First-principles data

* CHC(a) → C2(a) + H(a) on Ti$_{5}$Si$_{3}$(0001)-Si/Ti: rev-vdW-DF2 (remark: not checked against measurements; the program warned about an electronic state; an adsorbed atom has sunk below the surface) surface reaction energy ΔE, each adsorbate in its own cell -1.42 eV